Computed values

Q: What does DFT-PBE give for Ta2Nb2PN3 (space group C2, #5) (remark: doubtful: it includes the strain energy of another functional's geometry)?
A: The formation energy is -0.98 eV/atom.